Within HSE06, Mg on Hf's site in monoclinic HfO2 [P21/c] (charge -1, spin 1/2, about C1 symmetry, nucleus: Hf with 7 O at 2.03 to 2.22 Å, 2.16 Å from the atom with the most spin) (remark: this charge is never the stable one; the isotropic part lacks core polarization) is found to have a hafnium-177 hyperfine interaction tensor eigenvalue closest to zero of -18.2 MHz, a ¹⁷⁷Hf HFC principal value A_ii (second largest in magnitude) of -18.9 MHz and a principal component of A(¹⁷⁷Hf) with the largest absolute value of -21.2 MHz.